Calculated properties

## amorphous GaZnO_x (Ga/Zn = 1/2), O atom (bonded to 4 Zn; 3.02 Å from the defect) at an O vacancy with one H 3.9 Å away (charge -1; as H on metal; the missing O was bonded to 4 Zn; the metals nearest to the vacant site are Zn at 1.6 Å, Zn at 1.8 Å, Zn at 1.9 Å, Zn at 2.1 Å and Zn at 2.9 Å)
HSE06 on r2SCAN geometries results
remark: such values missed their lab check; a learned potential made the glass; it may ionize in a larger cell; metals trap two of the electrons, and in HSE06 such forms are almost never as stable as charge +1; the sign means little, as η is near 1
quadrupole coupling C_Q of ¹⁷O: -2.48 MHz

## monoclinic HfO2 (P21/c, #14), Mg atom occupying a Hf lattice site adjacent to a Nb atom occupying a Hf lattice site, spin-1/2 center with charge 0 and roughly C1 symmetry
DD-PBE0 on HSE06 geometries results
remark: this charge is never the stable one
net spin on all the Hf atoms: -0.03 electrons
net spin on all the Mg atoms: 0.00 electrons
net spin on all the Nb atoms: 0.00 electrons
net spin on all the O atoms: 1.03 electrons

## 4H-SiC (P63mc) with S on 6.25% of the Si sites (3.0×10²¹ cm⁻³), periodic array of neutral dopants, site beside 4 C (quasi-cubic), at the undoped r2SCAN lattice, site symmetry m, no spin-orbit coupling
TASK on r2SCAN geometries results
remark: not checked against measurements
shift of the valence band edge on doping (aligned at the host's cores): 0.025 eV
spectral weight kept by the valence band edge: 81 %
share of the valence band edge on S: 3.6 %
shift of the conduction band edge on doping (aligned at the host's cores): -0.064 eV
spectral weight kept by the conduction band edge: 87 %
share of the conduction band edge on S: 12 %

## gaseous InHMe, name: hydrido(methyl)indium
binary-encounter-Bethe (BEB) theory on G0W0 levels//ωB97X-D3(BJ) results
remark: not checked against measurements
electron energy at the peak of the ionization cross section: 68 eV

## amorphous Ga-Zn oxide (Ga:Zn = 5:1), Ga atom (bonded to 5 O; 3.67 Å from the defect) at an O vacancy holding one H (charge +1; as H on metal; the missing O was bonded to 3 Ga; nearest metals Ga at 1.6 Å, Ga at 1.9 Å, Ga at 2.3 Å, Ga at 3.2 Å and Ga at 3.6 Å)
HSE06 on r2SCAN geometries results
remark: such values missed their lab check; a learned potential made the glass; includes a lasting rearrangement of the glass
quadrupole coupling C_Q of ⁷¹Ga: 14.3 MHz

## 4-atom Sn cluster on the bare GaAs(110) surface, most stable configuration found, no reaction with the surface
PBEsol results
remark: the same calculation in r2SCAN+rVV10 missed its lab check; the program warned about an electronic state; the flat form isn't level
binding energy per atom against free atoms (positive if bound): 3.22 eV

## Co(acac)3 adsorbed on Co/Si-terminated CoSi(100) precovered with 20.5 Co per nm², 1.56 nm² cell, acac: acetylacetonate
rev-vdW-DF2 results
remark: this method missed its lab check on clean surfaces
adsorption energy (negative if bound): -2.79 eV
change in adsorption energy from the clean surface (positive if weaker): -0.63 eV

## C3≡Si• dangling bond near the SiO2/4H-SiC(1-100) interface, 0.2 Å into the 4H-SiC from interface 1, total charge 0, reaction: Si• + H2O → Si-OH + H
r2SCAN+rVV10 results
remark: one path at one site in one model; not checked against measurements
forward barrier: 1.03 eV

## non-crystalline SnO2, one Ar atom
r2SCAN+rVV10 results
remark: not checked against measurements; a learned potential made the glass
solution energy at the lowest site (from the free gas, negative if bound, median over 5 cells): 1.86 eV
solution energy at the lowest site with zero-point energy (from the free gas, negative if bound, median over 5 cells): 1.89 eV

## amorphous InZnO_x (In/Zn = 1/5), O atom (neighbours Zn at 1.95 Å (which has 4 O), Zn at 1.96 Å (4 O), Zn at 2.17 Å (5 O), In at 2.18 Å (6 O); 3.18 Å from the defect) at an O vacancy holding one H (charge +1; as H on metal; the missing O was bonded to 4 Zn; nearest metals Zn at 1.9 Å, Zn at 2.0 Å, Zn at 2.1 Å, Zn at 3.1 Å and Zn at 3.1 Å)
HSE06 on r2SCAN geometries results
remark: such values missed their lab check; a learned potential made the glass
quadrupole coupling C_Q of ¹⁷O: 5.82 MHz
field-gradient asymmetry η: 0.31

## SiC (F-43m, #216), sodium interstitial at the C-core 30-degree Shockley partial, Burgers vector 1/6⟨112⟩, line along ⟨110⟩, glide plane (111), core structure: glide set, with its core atoms paired along the line, one defect per 12.3 Å of line
r²SCAN results
remark: this method missed its lab check in Si
binding energy to the dislocation (positive if they attract, charge +1): 4.49 eV

## amorphous InZnO_x (In/Zn = 5/1), O atom (neighbours Zn at 1.93 Å (which has 5 O), In at 2.10 Å (5 O), In at 2.14 Å (6 O)), melt-quench model no. 3, without defects, 1 eV smearing, energy calibration from the experimental ZnO peak position
r2SCAN with a full core hole results
remark: not checked against measurements; a learned potential made the glass
peak cross-section of the O K-edge absorption (1st of 2 peaks): 1.03 Mb
peak cross-section of the O K-edge absorption (2nd of 2 peaks): 0.54 Mb

## Ru2Al3 (I4/mmm, #139), argon trapped by the aluminum vacancy, energetically most favorable Al site
r2SCAN+rVV10 on rescaled r2SCAN geometries results
remark: not checked against measurements; the small cell strains the interstitial, raising its energy
log10 of the vacancies per host atom needed to trap half of the Ar (100 °C): -75.7
log10 of the vacancies per host atom needed to trap half of the Ar (400 °C): -42.4
log10 of the vacancies per host atom needed to trap half of the Ar (800 °C): -26.9

## one H atom on free-standing monolayer h-BN with a four-atom hole (one N and its three neighbours) whose 6 rim atoms each carry one H, permeation TS
r2SCAN+rVV10 results
remark: changing places with one of the sheet's atoms may be far easier
harmonic wavenumber of the guest with the sheet held still (highest mode): 566 cm-1
harmonic wavenumber of the guest with the sheet held still (2nd highest mode): 424 cm-1
harmonic wavenumber of the guest with the sheet held still (3rd highest mode, negative if imaginary): -256 cm-1

## the reaction SiCl3OC(CH3)(CHC(CH3)(O))* → acac* + SiCl3* on Sc/Si-terminated ScSi(010) (axes c < a < b), acac: acetylacetonate
harmonic transition-state theory on optB88-vdW//rev-vdW-DF2 results
remark: the same calculation in rev-vdW-DF2 missed its lab check on barriers; the path may rise further; it probably has a faster way to split; only an estimate, as no saddle converged
log10 of the backward rate constant in s⁻¹ (300 °C, per site at unit coverages): -4.6
log10 of the reaction probability per collision from the gas (300 °C): 0.0

## α-cristobalite SiO2(101) with a single-silanol density of 4.9 nm⁻², gain peak (mostly the antisymmetric C-H stretch of CH3 bonded to N; the lower in wavenumber of 2 such) in the infrared difference spectrum (after less before, reacting groups only, field normal to the surface, 20 cm-1 line width) of the step Zr-O-H* + Hf(NMe2)4 → Zr-O-Hf(NMe2)3* + HNMe2 (earlier: ZrCl4 binds at O-H and loses Cl as HCl, then H2O replaces the grafted group's Cl with OH, releasing HCl (three times)), cell area 1.6 nm²
r2SCAN+rVV10 results
remark: such values missed their lab check in r2SCAN+rVV10; the product may have lower forms
harmonic wavenumber: 2977 cm-1